Calculated properties

Mn₂Ag₂AsS₆ [C2/m], (110) surface, 15.2 Å thick layer by DFT (PBEsol) (remark: not the ground state) -> average nearest-neighbor distance 2.299 Å, film thickness measured between the outermost atomic centers 13.58 Å, shortest interatomic contact 2.219 Å
SrMg₄ [I4/m], (110) surface, 15.2 Å thick layer by DFT (r2SCAN) -> average nearest-neighbor distance 3.087 Å, film thickness measured between the outermost atomic centers 13.69 Å, shortest interatomic contact 2.907 Å
Y₃Rh₂Sn, slab model of the (101) surface, approximately 10 Å thick, indexed in the ordered unit cell, with Ir on the outermost Rh sites by DFT (PBEsol) -> average nearest-neighbor distance 2.834 Å, out-of-plane distance between the outermost atoms 7.974 Å, shortest interatomic distance between a substituted site and the remainder of the film 2.682 Å
YPd₂ZnGa₂ [P3̄m1], (112̄0) surface, 8.5 Å thick layer by DFT (r2SCAN) -> average nearest-neighbor distance 2.606 Å, film thickness measured between the outermost atomic centers 6.745 Å, shortest interatomic contact 2.461 Å
LaGa₂Si₂ [P3̄m1], (101̄1) surface, 13.0 Å thick layer by DFT (r2SCAN) -> average nearest-neighbor distance 2.598 Å, film thickness measured between the outermost atomic centers 10.34 Å, shortest interatomic contact 2.448 Å
ScZrRh₂ [Fm3̄m], (110) surface, 4.6 Å thick layer by DFT (r2SCAN) -> average nearest-neighbor distance 2.629 Å, film thickness measured between the outermost atomic centers 2.498 Å, shortest interatomic contact 2.606 Å
Zr₃N₂ [R3̄c], (0001) surface, 5.2 Å thick layer by DFT (r2SCAN) -> average nearest-neighbor distance 2.103 Å, film thickness measured between the outermost atomic centers 4.292 Å, shortest interatomic contact 2.061 Å
In₂Ga₂STe₃ [R3m], (112̄0) surface, 10.4 Å thick layer by DFT (PBEsol) -> average nearest-neighbor distance 2.697 Å, film thickness measured between the outermost atomic centers 9.241 Å, shortest interatomic contact 2.276 Å
CaRhSiN [P4/nmm], (100) surface, 5.8 Å thick layer by DFT (r2SCAN) -> average nearest-neighbor distance 2.003 Å, film thickness measured between the outermost atomic centers 4.009 Å, shortest interatomic contact 1.655 Å
HgZn₄STe₄ [R3m], (112̄0) surface, 6.4 Å thick layer by hybrid DFT (HSE06) -> average nearest-neighbor distance 2.539 Å, film thickness measured between the outermost atomic centers 5.085 Å, shortest interatomic contact 2.274 Å
MgYAl [P6₃/mmc], (101̄0) surface, 17.4 Å thick layer by DFT (r2SCAN) -> average nearest-neighbor distance 2.978 Å, film thickness measured between the outermost atomic centers 16.30 Å, shortest interatomic contact 2.917 Å
Au₂AgZn [P4/mmm], (110) surface, 8.5 Å thick layer by DFT (r2SCAN) -> average nearest-neighbor distance 2.688 Å, film thickness measured between the outermost atomic centers 6.708 Å, shortest interatomic contact 2.622 Å
Y5Zn [P4/mmm], (110) surface, 7.5 Å film by DFT (PBEsol) -> average nearest-neighbor distance 3.182 Å, film thickness measured between the outermost atomic centers 4.830 Å, shortest interatomic contact 2.947 Å
SrIr₂CuGa₄ [R3̄m], (112̄0) surface, 6.3 Å thick layer by DFT (r2SCAN) -> average nearest-neighbor distance 2.570 Å, film thickness measured between the outermost atomic centers 4.365 Å, shortest interatomic contact 2.438 Å
SrCoGe2 [R-3m], (11-20) surface, 6.0 Å film by DFT (PBEsol) -> average nearest-neighbor distance 2.547 Å, film thickness measured between the outermost atomic centers 4.406 Å, shortest interatomic contact 2.339 Å
CoCuSn₄ [R3̄m], (112̄0) surface, 8.8 Å thick layer by DFT (r2SCAN) -> average nearest-neighbor distance 2.611 Å, film thickness measured between the outermost atomic centers 6.791 Å, shortest interatomic contact 2.508 Å